First-principles data

| crystal | symmetry | case | functional | result |
|---|---|---|---|---|
| Al1 Ga1 S1 Se1 | - | 2D sheet, bilayer, 180° twist, Se on top of Se | r²SCAN-L | calculated band gap 1.76 eV |
| Mn1 S1 Se1 | #156 | superlattice period 3 + 3 | HSE06 | net magnetic moment 1.00 μB/atom |